| Compound | Symmetry | Functional | Computed band gap [eV] |
|---|---|---|---|
| Pb5Se5Te | C2/m | r2SCAN | 0.00 |